First-principles data

With r²SCAN, we obtain for Th2N2S [I4/mmm, tetragonal] (remark: doubtful) a hole conductivity effective mass (directional harmonic mean) of 0.911 m_e.

Calculations on InGaY2N4 [P-42m, tetragonal] with PBE yield a computed minimum direct band gap of 0.447 eV.